According to r2SCAN+rVV10, Cl₅FRb₂Ti (I4mm) has a calculated least direct gap of 2.42 eV.
At the DFT (r2SCAN) level, Ga₃NiY₄ (Pmm2) shows a mean Bader charge (Y) of 1.54 e, a mean Bader charge (Ni) of -1.63 e and a mean Bader charge (Ga) of -1.51 e.
According to DFT (r2SCAN), NbPt₁₄Zn (P4/mmm) has a resistivity times mean free path along worst axis of 10.5 ×10⁻¹⁶ Ω m².
According to r2SCAN+rVV10, Ba₃La₃Te₈Y (R3̄m) has an electrons per atom (filled shells, Te 5s) of 1.7, a band centre from the Fermi level (filled shells, Te 5s) of -11.73 eV, an electrons per atom (filled shells, Te 5p) of 4.8 and a band centre from the Fermi level (filled shells, Te 5p) of -3.42 eV.